| Formula | Functional | Remark | Schottky barrier height for electrons [eV] | Schottky barrier height for holes [eV] |
|---|---|---|---|---|
| IrSi–CdS(10-10) interface | r2SCAN with HSE06 band edges | this method failed a lab check: a barrier's change between two contacts on one III–V crystal; this method failed a lab check: a barrier's change between two nitrides or other such compounds on Si or Ge | 0.463 | 1.70 |
| Gd–BP(001) interface | r2SCAN with HSE06 band edges | this method failed a lab check: a barrier's change between two contacts on one III–V crystal; this method failed a lab check: a barrier's change between two nitrides or other such compounds on Si or Ge; 4f levels left out | 0.778 | 1.17 |